r2SCAN+rVV10 predicts that a hexagonal sodium antimonide (10-11)/monoclinic hafnium oxide (10-1) stack has a work of separation of 0.88 J m-2, a smallest cross-interface atomic separation of 2.20 angstrom and an interface dipole potential of -0.80 eV.